Calculated properties

Crystal & Case & Functional & Remark & Result \\
\hline
a Ga vacancy with added 3 H near the interface of Al2SiO5 on GaN(0001) & 3.5 Å into the GaN from interface 1, the Ga face, (0001), of GaN against Al2SiO5 & TASK & one site in one model; a metastable level in HSE06; includes a wider rearrangement of the stack; an unsure charge correction; its depth differs with its charge; the same calculation in HSE06 missed its lab check & thermodynamic charge-state transition energy (+5/+4) from the valence band top of GaN 1.03 eV; thermodynamic charge-state transition energy (+4/+3) from the valence band top of GaN 1.56 eV; thermodynamic charge-state transition energy (+3/+2) from the valence band top of GaN 1.19 eV \\
a Ga vacancy near the interface of SiO2 on GaN(1-100) & 0.6 Å into the GaN from interface 2, at a site bonded to 3 N + 1 O & r2SCAN & one site in one model; a metastable level in HSE06; a nearby site is lower; a lower state of another sort isn't counted; not converged with the cell's size; the same calculation in HSE06 missed its lab check & thermodynamic charge-state transition energy (-2/-3) from the valence band top of GaN 2.20 eV \\
an N vacancy with added 2 H near the interface of pseudomorphic Al0.25Ga0.75N on GaN(0001) & 1.0 Å into the Al0.25Ga0.75N from interface 1, the Ga face, (0001), of GaN against Al0.25Ga0.75N & r2SCAN & one site in one model; one charge is only metastable; the same calculation in HSE06 missed its lab check & thermodynamic charge-state transition energy (+2/+1) from the valence band top of GaN -0.89 eV; thermodynamic charge-state transition energy (+1/0) from the valence band top of GaN 2.77 eV; thermodynamic charge-state transition energy (+1/-1) from the valence band top of GaN 2.69 eV; thermodynamic charge-state transition energy (0/-1) from the valence band top of GaN 2.61 eV \\
Si dangling bond with three N back-bonds plus an added F atom near the interface between Si$_3$N$_4$ and the polar faces of GaN & a-Si$_3$N$_4$/GaN(000-1) N-face, interface 2, 1.0 Å into the a-Si$_3$N$_4$ & HISS & one site in one model; the glass itself may hold the carrier; a lower structure may be missing; involves a charge at which the stack's own anions bond to each other; the carrier is trapped on other atoms nearby; the same calculation in HSE06 missed its lab check & thermodynamic charge-state transition energy (+2/+1) from the valence band top of GaN 0.54 eV \\
(V_O + H) near the interface of GaN(0001) with overlying HfO$_2$ & a-HfO$_2$/GaN(0001) Ga-face, interface 1, 0.8 Å into the a-HfO$_2$ & HSE06 & one site in one model; one charge is only metastable; includes a wider rearrangement of the stack; this method missed its lab check & thermodynamic charge-state transition energy (+1/0) from the valence band top of GaN 4.51 eV \\